DFT results

| formula | symmetry | case | measured | theory | result |
|---|---|---|---|---|---|
| Ba4SbPCl2 | P2/m | 121Sb Mössbauer spectrum | - | r2SCAN+rVV10 | isomeric shift of Sb referred to InSb 1.16 mm/s; quadrupole coupling eQV_zz at the Sb site -2.48 mm/s; EFG Vzz (Sb) 5.65 ×10²¹ V/m²; quadrupole asymmetry parameter for antimony 0.27 |
| GaCu₂Sc₂ | P4/mbm | - | - | r2SCAN | Cu NQCC (absolute value) 17.9 MHz; highest Cu NQR frequency 9.88 MHz; EFG Vzz (Ga) 6.18 ×10²¹ V/m²; quadrupole asymmetry parameter for gallium 0.00; Ga NQCC (absolute value) 25.5 MHz; highest Ga NQR frequency 12.8 MHz |
| Ba6Sb2PN | P21/c | - | - | r2SCAN+rVV10 | modulus of rigidity 14.5 GPa; E 38.2 GPa; Poisson's ratio σ 0.31; density ρ 4.92 g/cc; B 34.1 GPa; universal anisotropy factor AU 0.57 |
| C₆H₄N₂O₇U | P2₁2₁2₁ | - | - | HSE06 | theoretical lowest direct bandgap 4.26 eV; theoretical SOC-corrected band gap 4.12 eV; theoretical Eg^dir (with SOC) 4.15 eV |
| Zn₃Pt₇ | C2/m | - | - | r2SCAN | elastic constant C44 95.5 GPa; elastic constant C55 58.1 GPa; elastic constant C66 93.9 GPa; elastic constant C15 15.6 GPa; elastic constant C25 6.8 GPa; elastic constant C35 -22.1 GPa |
| Cr₂V | Cmcm | - | - | r2SCAN + SOC | V orbital magnetic moment (spin quantization axis along a) -0.016 μ_B; V orbital magnetic moment (spin quantization axis along b) -0.018 μ_B |
| TeSe | Fddd | - | TeSe (phase not stated): refractive index 2.8 (film, at 550 nm) | r2SCAN+rVV10 shifted to the HSE06 gap | a-axis refractive index at 589 nm 2.87; index of refraction for b-polarized light (589 nm) 3.49; c-axis refractive index at 589 nm 2.78 |
| Pt₃Co₂V₃ | Pmmm | - | - | r2SCAN | mean atomic volume 13.3 Å³ per atom |